orthorhombic GeS (Pnma) was studied in r2SCAN+rVV10, where its calculated band gap equals 0.1 eV. Experiment gives GeS (Pnma) a band gap of 1.65 eV.

Within DFT-PBE, ZrSi2N4 (Imma) is found to have a calculated band gap of 0.2 eV.